Calculated properties

Crystal	System	Method	Remark	Result
B3-type GaN with cation-site occupancies of 4.17% Be and 4.17% Ge	fully relaxed, single Ga$_{44}$Be$_{2}$Ge$_{2}$N$_{48}$ SQS	r2SCAN	not checked against measurements	lattice constant a 4.477 Å
biaxially strained H-passivated Si(001)-2×1 (ε = −3.0%)	neutral S atom on Si's site, 2.22 nm² surface cell	HSE06-D3(BJ)//r2SCAN+rVV10	a carrier lies partly on the slab's underside; includes a rearrangement of the surface; its k-points omit Γ, so the gap may be too wide; the dopant has lost some of that site's bonds	calculated gap of the thin slab with its surface states (with S in the third atomic layer (between the dimer rows)) 1.50 eV; highest occupied level of the slab (with S in the third atomic layer (between the dimer rows), relative to vacuum) -5.05 eV; lowest unoccupied level of the slab (with S in the third atomic layer (between the dimer rows), relative to vacuum) -3.55 eV; calculated gap of the thin slab with its surface states (with S in the fourth atomic layer (between the dimer rows)) 1.46 eV; highest occupied level of the slab (with S in the fourth atomic layer (between the dimer rows), relative to vacuum) -5.00 eV; lowest unoccupied level of the slab (with S in the fourth atomic layer (between the dimer rows), relative to vacuum) -3.53 eV